First-principles data

Experimentally, undoped ZnGeP2 (chalcopyrite, I-42d) has a band gap of 2.2 eV (0 K, direct). We ran DFT-HSE06 on a Nb atom occupying a Ge lattice site in chalcopyrite zinc germanium phosphide (substitution level 1/8) (remark: doubtful) and found that its calculated widest gap near the Fermi level is 0.871 eV.
We ran DFT-r2SCAN on Sn substituting for Si (next to 4 Ge, 1 Mo, 1 Si and 4 W) in WMoGeSi3 [P4mm] (1 in 12) and found that its substitution energy is 1.91 eV.